Computed values

Hf_Mo near the interface of monolayer MoS₂ capped with amorphous HfO₂, 3.0 Å into monolayer MoS₂ from interface 2, site bonded to 6 S by HSE06+D3(BJ) (remark: one site in one model; a broken-symmetry spin state) -> vertical level above valence band of monolayer MoS2 (charge +1 to 0) 0.30 eV, relaxation energy after the vertical transition (charge +1 to 0) 0.15 eV, vertical level above valence band of monolayer MoS2 (charge 0 to +1) -0.05 eV, relaxation energy after the vertical transition (charge 0 to +1) 0.20 eV, mass-weighted displacement ΔQ between the charge states (+1/0) 1.1 amu^½ Å
S vacancy near the interface of amorphous SiO₂ on monolayer MoS₂, 1.5 Å into monolayer MoS₂ from interface 1, site bonded to 3 Mo by HSE06+D3(BJ) (remark: one site in one model; a broken-symmetry spin state; this method missed its lab check) -> vertical level above valence band of monolayer MoS2 (charge 0 to -1) 1.79 eV, relaxation energy after the vertical transition (charge 0 to -1) 0.34 eV, vertical level above valence band of monolayer MoS2 (charge -1 to 0) 1.21 eV, relaxation energy after the vertical transition (charge -1 to 0) 0.24 eV, mass-weighted displacement ΔQ between the charge states (0/-1) 3.6 amu^½ Å